DFT results

## CuAl2 (I4/mcm), Ir on Al's site
PBEsol + defect scattering theory results
remark: not checked against measurements
isotropic average of the dilute-limit defect resistivity per at.%: 12.3 μΩ cm per at.%

## shorted MIM structure with cobalt-terminated CoAl(001) plates and a (001)-oriented P4mm KNbO3 insulator, 17 cation planes thick, ending in NbO2, CsCl-type CoAl strained to fit the film, abrupt single-domain model, planes counted from the interface that the polarization points away from
r2SCAN+rVV10 results
remark: not checked against measurements
cation–anion polar displacement along the film normal in cation plane 7: 0.10 Å
cation–anion polar displacement along the film normal in cation plane 8: 0.05 Å
cation–anion polar displacement along the film normal in cation plane 9: 0.10 Å
cation–anion polar displacement along the film normal in cation plane 10: 0.05 Å
cation–anion polar displacement along the film normal in cation plane 11: 0.10 Å
cation–anion polar displacement along the film normal in cation plane 12: 0.05 Å

## scandium trialuminide (Al3Sc) (Pm-3m), free-standing (111) slab, 1.89 nm thick,, 8 atomic layers, with 3.5 O atoms/nm² adsorbed in an ordered layer on the top face, 300 K, current along [10-1], by projection on atomic spheres
DFT-r2SCAN results
fraction of the ballistic conductance carried by the adsorbed O atoms: 1.4 %
G_layer/G_total (ballistic, layer 1 from the top, Al/Sc): 11.2 %
G_layer/G_total (ballistic, layer 2 from the top, Al/Sc): 12.0 %
G_layer/G_total (ballistic, layer 3 from the top, Al/Sc): 10.3 %
G_layer/G_total (ballistic, layer 4 from the top, Al/Sc): 11.6 %
G_layer/G_total (ballistic, layer 5 from the top, Al/Sc): 11.5 %

## gaseous ZnCl(iPr-amd), name: chloro(N,N'-diisopropylacetamidinato)zinc
ωB97M-V//ωB97X-D3(BJ) results
remark: not checked against measurements
vertical ionization energy: 7.81 eV
adiabatic IP: 7.60 eV
EA_adiab: 0.15 eV
vertical detachment energy (VDE) of the anion: 1.39 eV